First-principles data

We ran GAM on HgGaSe2 in I4/mcm (at 4 GPa) and found that its density of states within about 0.2 eV of the Fermi level is 0.462 states/eV per atom. When TaCrPt6 in P-6m2 is calculated with PBEsol (remark: doubtful: two programs disagree under PBEsol), the density of states within about 0.2 eV of the Fermi level is 0.828 states/eV per atom. When Ni6CuW in #123 is calculated with LDA (VWN), the density of states within about 0.2 eV of the Fermi level is 0.748 states/eV per atom. We ran PBEsol on Zn2LaGeC in #63 and found that its density of states within about 0.2 eV of the Fermi level is 0.410 states/eV per atom. When Pt5Cr in #65 is calculated with LDA, the density of states within about 0.2 eV of the Fermi level is 1.364 states/eV per atom, the spin polarisation near the Fermi level is 41.28 % and the largest spin moment on one atom is 2.491 μB. We ran PBEsol on CuPd5Ti2 in #139 and found that its density of states within about 0.2 eV of the Fermi level is 1.082 states/eV per atom, its spin polarisation near the Fermi level is 47.48 % and its largest spin moment on one atom is 0.349 μB. We ran SCAN on Al4Co3Ag in #123 and found that its density of states within about 0.2 eV of the Fermi level is 0.435 states/eV per atom. When Zr3Sb4 in #139 is calculated with PBEsol, the density of states within about 0.2 eV of the Fermi level is 0.528 states/eV per atom.